1. LaGa2Sb in P4/mmm, no. 123: SevenNet-l3i5 (machine-learned potential) elastic stiffness coefficient c44 24.17 GPa, Poisson's ratio from the Hill-averaged bulk and shear moduli 0.340, polycrystalline P-wave velocity 3.451 km s⁻¹, transverse acoustic velocity v_T in polycrystalline form 1.699 km s⁻¹, θ_D from the mean sound velocity 195.1 K
2. Ba2SbBr in R-3m, no. 166, at the lattice parameters of Ba2BiBr: SevenNet-l3i5 (machine-learned potential) elastic stiffness coefficient c44 8.00 GPa, Poisson's ratio from the Hill-averaged bulk and shear moduli 0.302, polycrystalline P-wave velocity 1.854 km s⁻¹, transverse acoustic velocity v_T in polycrystalline form 0.987 km s⁻¹, θ_D from the mean sound velocity 94.16 K
3. MnCo5Ga2 in I4/mmm: PET-OMat-S (machine-learned potential) elastic stiffness coefficient c44 114.7 GPa, Poisson's ratio from the Hill-averaged bulk and shear moduli 0.302, polycrystalline P-wave velocity 5.467 km s⁻¹, transverse acoustic velocity v_T in polycrystalline form 2.909 km s⁻¹, θ_D from the mean sound velocity 425.7 K
4. Heusler TiRu2Ga: DFT (PBEsol) elastic stiffness coefficient c44 112.6 GPa, Poisson's ratio from the Hill-averaged bulk and shear moduli 0.318, polycrystalline P-wave velocity 6.151 km s⁻¹, transverse acoustic velocity v_T in polycrystalline form 3.180 km s⁻¹, θ_D from the mean sound velocity 443.0 K
5. Sc5IrGa2 in I4/mmm, no. 139: MACE-MPA-0 (machine-learned potential) elastic stiffness coefficient c44 30.51 GPa, Poisson's ratio from the Hill-averaged bulk and shear moduli 0.361, polycrystalline P-wave velocity 4.545 km s⁻¹, transverse acoustic velocity v_T in polycrystalline form 2.119 km s⁻¹, θ_D from the mean sound velocity 264.8 K
6. TaNb2WC4 in R3m, no. 160, at the lattice parameters of ZrNb2WC4: PET-OMAD-S (machine-learned potential) elastic stiffness coefficient c44 158.5 GPa, Poisson's ratio from the Hill-averaged bulk and shear moduli 0.286, polycrystalline P-wave velocity 6.333 km s⁻¹, transverse acoustic velocity v_T in polycrystalline form 3.467 km s⁻¹, θ_D from the mean sound velocity 514.9 K
7. Mg5RhZn in P4/mmm, no. 123: PET-OMAD-S (machine-learned potential) elastic stiffness coefficient c44 33.93 GPa, Poisson's ratio from the Hill-averaged bulk and shear moduli 0.283, polycrystalline P-wave velocity 4.966 km s⁻¹, transverse acoustic velocity v_T in polycrystalline form 2.731 km s⁻¹, θ_D from the mean sound velocity 337.3 K
8. HfIr5Cd4 in P4/mmm: PET-OMat-S (machine-learned potential) elastic stiffness coefficient c44 92.75 GPa, Poisson's ratio from the Hill-averaged bulk and shear moduli 0.376